Calculated properties

Compound & Case & Method & Remark & O 1s core-level binding energy shift relative to the O average in the defect-free film [eV] \\
\hline
amorphous InGaZnO4 cooled from the melt at 270 K/ps & O atom (neighbours Ga at 1.80 Å (which has 4 O), Zn at 1.94 Å (4 O), In at 2.12 Å (5 O)), defect-free, quenched sample 2 & HSE06 ΔSCF on r²SCAN geometries & not checked against measurements; a learned potential made the glass & 0.14 \\